Computed values

We ran DFT-PBEsol on Pd2Au8InSn in P-1 and found that its bulk modulus is 155 GPa. When kesterite-type Cu$_{2}$S$_{4}$SnZn ((001)-plane biaxial strain: +3.6%) is calculated with HISS, the calculated smallest direct gap is 1.982 eV, the strain energy is 12.99 meV atom⁻¹ and the average in-plane normal stress (+ tensile, − compressive) is 2.806 GPa. When Ag$_{3}$Li in Pm-3m (in the unit cell of PtAg$_{3}$) is calculated with hybrid DFT (HSE06) (remark: doubtful), the N(E) within ~0.2 eV of E$_{F}$ is 0.299 states/eV per atom and the Fermi velocity averaged over the Fermi surface is 10.88 10⁵ m/s. We ran DFT (r2SCAN) on SnSi4C3Ge2 in Cm and found that its E$_{f}$ is 0.24 eV/atom.